Computed values

transition-state theory on optB88-vdW//r2SCAN+rVV10 gives Mo(CO)6 adsorbed on Si(100)-(2×1), with one Cl on each dimer atom (1.18 nm² cell) (remark: not checked against measurements) a log10 of the rate constant of molecular desorption in s⁻¹ (150 °C) of 12.6.
RPBE at r2SCAN's lattice predicts that the O–H complex (O_i–H_i) in bixbyite In2O3 (space group Ia-3, cubic) (charge -1, C3 symmetry, local vibrational mode: the 2nd highest of 5, a bend or wag of H across its bond to O, 2-fold degenerate) has a harmonic wavenumber of 850 cm-1.
PBEsol gives randomly distributed H interstitials in Ti (space group P63/mmc, hexagonal) (6.2 defects per 100 lattice sites) a root-mean-square displacement of the atoms from their lattice sites of 0.04 Å, a largest principal strain against the perfect crystal at equal volume (in any cell, uncertain by up to 2 points) of 0.5 % and a mean number of Ti neighbors of an interstitial of 6.
r2SCAN on r2SCAN+rVV10 geometries predicts that the reaction Zn-O + HF → Zn-F + H-O of one molecule with one Zn-O bond in non-crystalline InGaZnO4 (single representative site, bond length 1.99 Å, nearest neighbors 4 O for the attacked Zn and 3 Zn and 1 In for the leaving O, whose other bonds lie at 107°, 108° and 126° to the breaking bond) (remark: the same calculation in r2SCAN+rVV10 missed its lab check on reaction energies; a learned potential made the glass; other bonds change too; the search is unsure in glasses with a metal; the molecule falls apart with no barrier) has a reaction energy (from the free gas and the empty glass, negative if favourable) of 0.26 eV.
LDA gives the tetragonal (P42/nmc) phase of HfO2 doped with Mn on 3.12% of cation sites, with 1.56% of the O sites vacant for charge compensation (zero stress, one Hf31MnO63 special quasirandom structure (SQS)) (remark: the same calculation in r2SCAN+rVV10 missed its lab check; the cell is held, and may deform if free; linear only in small fields; functionals disagree widely) a mean static permittivity (at fixed strain) of 58.0, a lowest principal static permittivity (at fixed strain) of 19.2, a middle principal static permittivity (at fixed strain) of 74.1 and a highest principal static permittivity (at fixed strain) of 80.6.
LDA predicts that w-Al0.67Sc0.33N:Y with Y at 16.7% of cation sites (zero stress, one Al24Sc16Y8N48 special quasirandom structure (SQS)) (remark: the same calculation in HSE06 missed its lab check) has a calculated band gap (counting any defect levels) of 2.54 eV.
HSE06-D3(BJ)//r2SCAN+rVV10 gives the etch step (*N)2(*NH)SiCl + HF(g) + H2O(g) → (*N)2(*NH)SiF + HCl(g) + H2O(g) (HF replacing Cl, with H2O as the proton's relay) on (0001) face of beta-Si3N4 carrying 6.0 NH2 and 6.0 NH groups per square nanometer (cell area 1.50 nm²) (remark: r2SCAN+rVV10 missed its lab check on barriers) an activation barrier (from the adsorbed state) of 1.75 eV, a transition-state energy (relative to the separated reactants) of 0.65 eV and a reverse barrier (from the adsorbed products) of 1.83 eV.
PBEsol ΔSCF on r2SCAN+rVV10 geometries predicts that a C atom (in CH3; bonded to 3 H, and to Si of the surface; one of 2 alike) of reacted InMe3 (split into CH3In (on Ni and Si) and 2 × CH3 (on Si)) on clean NiSi(010) (Pnma setting, b the shortest axis) (at a coverage of 0.89/nm²) (remark: not checked against measurements; the thin slab distorts; the surface is metastable, as it has a lower form; other products may be lower) has a core-level C 1s binding-energy shift (relative to C bonded to 3 H and In in gaseous InMe3, after adding the adsorbate-free surface's work function) of -1.09 eV.